Simulation summary

ωB97M-V//ωB97X-D3(BJ) predicts that the gas-phase dissociative ionization e⁻ + SnCl3(StBu) → SnCl3⁺ + StBu + 2 e⁻ (remark: not checked against measurements) has a thermochemical threshold energy at 0 K of 11.53 eV.

r²SCAN+rVV10 predicts that the reaction Y(hfac)3* + 3 H* (on O) → Y vacancy holding 3 H + Y(hfac)3(g) at a top Y atom (originally bonded to 5 O) on Y2O3 (bixbyite), (111) surface, no adsorbates (1.94 nm² cell) (remark: not checked against measurements; a state may be metastable) has a desorption energy of the etch product of 6.60 eV.